gaseous MoSCl, name: chlorosulfidomolybdenum | ωB97X-D3(BJ) | distance between the molybdenum and sulfur atoms: 2.081 Å | distance between the molybdenum and chlorine atoms: 2.277 Å | angle between the Mo–Cl and Mo–S bonds: 139 °